DFT results

According to r²SCAN, monoclinic Sc₃ZrRh in C2/m has a logarithmic volume derivative of the magnetic moment of -1.17 and a B of 79.7 GPa.

At the r²SCAN+U+rVV10 shifted to the HSE06 gap level, tetragonal Cs₂WBr₂Cl₄ in I4/mmm shows a refractive index for 589 nm light polarised normal to the c axis of 2.01 and a n (E ∥ c, λ = 589 nm) of 1.99.

At the r²SCAN level, triclinic BaC₂O₄ (barium ethanedioate) in P1̄ shows a mean Bader atomic volume of barium of 24.7 Å³, a mean Bader atomic volume of carbon of 5.2 Å³ and a mean Bader atomic volume of oxygen of 16.3 Å³.

At the r²SCAN+rVV10 level, monoclinic KBiMgS₃ in P2₁/m shows a shortest Mg–S distance of 2.43 Å, a shortest Bi–S distance of 2.59 Å and a shortest K–S distance of 3.20 Å.

According to r²SCAN, tetragonal Y₅NiZn₄ in P4/mmm has a R(450 nm) of 45 %, a R(550 nm) of 46 %, a R(633 nm) of 47 % and a R(650 nm) of 47 %.

According to r²SCAN, tetragonal Sc₅Ag₄Au in P4/mmm has an elastic constant C11 of 125 GPa, an elastic constant C12 of 78.8 GPa, an elastic constant C13 of 78.2 GPa, an elastic constant C33 of 124 GPa, an elastic constant C44 of 49.3 GPa and an elastic constant C66 of 48.9 GPa.

At the r²SCAN level, CuAg14Ge in Amm2 shows an EFG tensor eigenvalue Vzz for Cu of 1.25 ×10²¹ V/m², an EFG asymmetry parameter η at the Cu site of 0.02, a magnitude of the Cu quadrupole coupling constant of 6.63 MHz and a position of the highest-frequency peak in the copper NQR spectrum of 3.31 MHz.

According to r²SCAN, monoclinic Na₂InCrS₄ in P2/m has a magnitude of the Cr quadrupole coupling constant of 2.50 MHz and a position of the highest-frequency peak in the chromium NQR spectrum of 1.30 MHz.